DFT results

rutile GeO2 [P42/mnm], Fe on Ge's site, charge 0, spin 1, about D2h symmetry, nucleus: Fe with 6 O at 1.87 to 1.88 Å, part of the defect and with the most spin / HSE06 (remark: transition-metal guests' couplings missed their lab check; the orbital term is left out, and may be large) / ⁵⁷Fe principal HFCC (least of the three by magnitude): 7.81 MHz / principal component of the ⁵⁷Fe hyperfine tensor (second largest in magnitude): -27.0 MHz / largest-magnitude principal component of A(⁵⁷Fe): -28.0 MHz / core polarisation contribution to the ⁵⁷Fe Fermi contact coupling: -32.7 MHz